DFT results

When LuMoO4 (space group C2/c) is calculated with r2SCAN, the V/N is 12 Å3/atom. When tetragonal Sn$_{2}$GaLa$_{5}$ (space group I4/mcm) is calculated with r2SCAN+rVV10, the V/N is 32 Å3/atom. We ran r2SCAN+rVV10 on HP3-silicon(IV) sulfide and found that its bulk modulus is 33 GPa. When Zr2TiN3 (space group P-3m1) is calculated with r2SCAN, the charge-current spin polarization P$_{j}$ (majority spin positive) is 0.00 %.